SrPdPt2O6 (Cmmm), +3% biaxial strain in the (100) plane
functional: DFT (r2SCAN)
density of states within about 0.2 eV of the Fermi level: 0.174 states/eV per atom
energy relative to the unstrained cell: 21.11 meV/atom
mean in-plane stress, positive in tension: 8.606 GPa

CaIn₃ (Pm3̄m)
functional: DFT (r2SCAN)
density of states within about 0.2 eV of the Fermi level: 0.435 states/eV per atom
Drude plasma energy (mean over directions): 7.395 eV
resistivity times mean free path, ρλ (mean over directions): 10.29 10⁻¹⁶ Ω m²

NbCoNiAl (F-43m), at 1.5 GPa
functional: DFT-PBEsol
density of states within about 0.2 eV of the Fermi level: 0.999 states/eV per atom
mean Fermi velocity: 2.124 10⁵ m/s
spin polarisation near the Fermi level: -21.75 %
largest spin moment on one atom: 0.489 μB

Y₃NiGa₃Si₂ (P6̄2m)
functional: hybrid DFT (HSE06)
density of states within about 0.2 eV of the Fermi level: 0.367 states/eV per atom

LiPd₂Sn (Fm3̄m)
functional: DFT-PBEsol
density of states within about 0.2 eV of the Fermi level: 0.399 states/eV per atom
mean Fermi velocity: 8.661 10⁵ m/s

Pb2HgSnTe4 (P4mm)
functional: vdW-DF3-opt2
density of states within about 0.2 eV of the Fermi level: 0.341 states/eV per atom

Hf₄C₃O (Cmmm)
functional: vdW-DF
density of states within about 0.2 eV of the Fermi level: 0.229 states/eV per atom

Au5Sn (R32), +1.5% uniaxial strain along [0001], other dimensions held
functional: r2SCAN+D3(BJ)-ATM+SOC
density of states within about 0.2 eV of the Fermi level: 0.261 states/eV per atom

AuGeSb (P3m1)
functional: SOGGA
density of states within about 0.2 eV of the Fermi level: 0.421 states/eV per atom
mean Fermi velocity: 11.90 10⁵ m/s

Ni₂CuTi (I4/mmm)
functional: hybrid DFT (HSE06)
density of states within about 0.2 eV of the Fermi level: 0.336 states/eV per atom
mean Fermi velocity: 5.301 10⁵ m/s

InAl (Cmcm)
functional: hybrid DFT (HSE06)
remark: doubtful
density of states within about 0.2 eV of the Fermi level: 0.378 states/eV per atom

HfPtSe3Te (P3m1), +0.75% biaxial strain in the (0001) plane
functional: LDA+SOC
density of states within about 0.2 eV of the Fermi level: 0.234 states/eV per atom

VRuCoSi3 (R3m), at 12 GPa
functional: TM
density of states within about 0.2 eV of the Fermi level: 0.647 states/eV per atom

Pt₄Pd₃In (I4/mmm), keeping the Pt₄Pd₃Al lattice
functional: WC
density of states within about 0.2 eV of the Fermi level: 1.207 states/eV per atom

CdCu4 (I4/m)
functional: DFT-PBEsol
density of states within about 0.2 eV of the Fermi level: 0.288 states/eV per atom

Fe₃PtNi₂ (P3m1)
functional: DFT-PBEsol
density of states within about 0.2 eV of the Fermi level: 0.948 states/eV per atom
spin polarisation near the Fermi level: -60.92 %
largest spin moment on one atom: 2.730 μB

NbNi₄Ga (C2/m)
functional: DFT (LDA)
density of states within about 0.2 eV of the Fermi level: 0.679 states/eV per atom

Rh₂AgIn (P4/mmm)
functional: optB88-vdW
density of states within about 0.2 eV of the Fermi level: 1.102 states/eV per atom
mean Fermi velocity: 3.080 10⁵ m/s

ScHfRh₂ (Fm3̄m)
functional: MS2
density of states within about 0.2 eV of the Fermi level: 0.780 states/eV per atom
mean Fermi velocity: 4.597 10⁵ m/s

CuAl₃ (C2/m)
functional: DFT (r2SCAN)
density of states within about 0.2 eV of the Fermi level: 0.333 states/eV per atom
mean Fermi velocity: 11.41 10⁵ m/s
Drude plasma energy (mean over directions): 9.684 eV
resistivity times mean free path, ρλ (mean over directions): 6.891 10⁻¹⁶ Ω m²

YRu₂Ge₂ (I4/mmm)
functional: DFT-PBEsol
density of states within about 0.2 eV of the Fermi level: 0.562 states/eV per atom
Drude plasma energy (mean over directions): 4.436 eV
Drude plasma energy (in the basal plane): 3.807 eV
Drude plasma energy (along c): 5.481 eV
resistivity times mean free path, ρλ (mean over directions): 12.82 10⁻¹⁶ Ω m²
resistivity times mean free path, ρλ (in the basal plane): 16.09 10⁻¹⁶ Ω m²

CuSc2O (R3m), -1.5% biaxial strain in the (0001) plane
functional: DFT (LDA)
density of states within about 0.2 eV of the Fermi level: 0.830 states/eV per atom
mean Fermi velocity: 2.328 10⁵ m/s
energy relative to the unstrained cell: 4.516 meV/atom
mean in-plane stress, positive in tension: -3.344 GPa

Hf3RuZn2 (P4/mmm)
functional: TM
density of states within about 0.2 eV of the Fermi level: 0.293 states/eV per atom

Cu3Ga (Fm-3m)
functional: HISS
density of states within about 0.2 eV of the Fermi level: 0.206 states/eV per atom
mean Fermi velocity: 15.30 10⁵ m/s

TiGeSi (Cmmm)
functional: DFT-PBEsol
density of states within about 0.2 eV of the Fermi level: 0.861 states/eV per atom
Drude plasma energy (mean over directions): 5.311 eV
resistivity times mean free path, ρλ (mean over directions): 8.799 10⁻¹⁶ Ω m²

YTi₂N₃ (P3̄m1)
functional: hybrid DFT (HSE06)
density of states within about 0.2 eV of the Fermi level: 0.277 states/eV per atom
shear modulus (Hill average): 160.5 GPa
Young's modulus (Hill average): 397.0 GPa
elastic constant C11: 432.9 GPa
elastic constant C12: 116.6 GPa
elastic constant C13: 175.7 GPa

NbWHfC₃ (P3m1)
functional: r2SCAN+rVV10
density of states within about 0.2 eV of the Fermi level: 0.413 states/eV per atom

CaCuMgSi₂ (I4̄m2), keeping the CaAgMgSi₂ lattice
functional: DFT (r2SCAN)
density of states within about 0.2 eV of the Fermi level: 0.199 states/eV per atom

MgLaRhGe2 (I-4m2)
functional: r2SCAN+SOC
density of states within about 0.2 eV of the Fermi level: 0.399 states/eV per atom

AlSnSbTe₄ (R3m)
functional: hybrid DFT (HSE06)
density of states within about 0.2 eV of the Fermi level: 0.047 states/eV per atom

V₂Re (P3̄m1)
functional: DFT-PBEsol
density of states within about 0.2 eV of the Fermi level: 0.602 states/eV per atom
mean Fermi velocity: 5.208 10⁵ m/s
shear modulus (Hill average): 111.3 GPa
Young's modulus (Hill average): 293.7 GPa
elastic constant C11: 420.6 GPa
elastic constant C12: 176.0 GPa

IrNi₂GaB (P4/mmm)
functional: vdW-DF-C09
density of states within about 0.2 eV of the Fermi level: 0.535 states/eV per atom